{"formula": "RuIrGa2", "sg": "#123", "xc": "r²SCAN", "K_0 [GPa]": 238}